cobalt palladium silicide Co$_{2}$PdSi$_{6}$ in #164 | DFT-PBEsol | density of electronic states g(E) within roughly 0.2 eV on either side of the Fermi level 0.251 states/eV per atom
Pb2TiSnO6 in I4/m | DFT-PBE | calculated smallest valence-to-conduction band gap at the same k-point 1.976 eV
SrFCl in #194 | DFT-HSE06 | calculated smallest valence-to-conduction band gap at the same k-point 7.124 eV
CaCu5-type LaCo5 in P6/mmm, -1.5% uniaxial strain along [1-100], other dimensions held | PET-OMat-S (machine-learned potential) | elastic strain energy 1.351 meV/atom | uniaxial tensile stress (negative in compression) -2.100 GPa